Computed values

We ran r2SCAN+rVV10 on monolayer WSe₂ on a Cu(111) electrode and found that its unrelaxed work of separation is 0.802 J/m², its spacing is 2.55 Å, its work function of the contact is 4.93 eV and its change of vacuum level on adding the sheet is -0.810 eV. We ran r2SCAN+rVV10 on monolayer ZrS₂ on an Al(110) electrode and found that its unrelaxed work of separation is 0.942 J/m², its spacing is 2.33 Å, its work function of the contact is 4.04 eV and its change of vacuum level on adding the sheet is 1.17 eV. When monolayer α-In₂Se₃ (tetrahedral In down) on a Pt(100) electrode is calculated with r2SCAN+rVV10 (remark: the sheet didn't stay whole), the unrelaxed work of separation is 2.95 J/m², the spacing is 2.04 Å, the work function of the contact is 5.80 eV and the change of vacuum level on adding the sheet is -0.515 eV. We ran r2SCAN+rVV10 on monolayer WSi₂N₄ on a Mo(110) electrode and found that its unrelaxed work of separation is 0.850 J/m², its spacing is 2.40 Å, its work function of the contact is 4.85 eV and its change of vacuum level on adding the sheet is -1.69 eV. When monolayer phosphorene on an Ir(100) electrode is calculated with r2SCAN+rVV10 (remark: the sheet didn't stay whole), the unrelaxed work of separation is 5.77 J/m², the spacing is 1.59 Å, the work function of the contact is 5.73 eV and the change of vacuum level on adding the sheet is -1.79 eV. When monolayer ZrS2 on Au(111) is calculated with r2SCAN+rVV10, the unrelaxed work of separation is 0.621 J/m², the spacing is 2.67 Å, the work function of the contact is 5.28 eV and the change of vacuum level on adding the sheet is -0.00590 eV. We ran r2SCAN+rVV10 on monolayer ZrSe₂ on an Au(100) electrode and found that its unrelaxed work of separation is 0.722 J/m², its spacing is 2.63 Å, its work function of the contact is 5.18 eV and its change of vacuum level on adding the sheet is -0.0588 eV. When monolayer SnS on a Pd(110) electrode is calculated with r2SCAN+rVV10 (remark: the sheet didn't stay whole), the unrelaxed work of separation is 2.85 J/m², the spacing is 1.39 Å, the work function of the contact is 4.87 eV and the change of vacuum level on adding the sheet is -0.836 eV.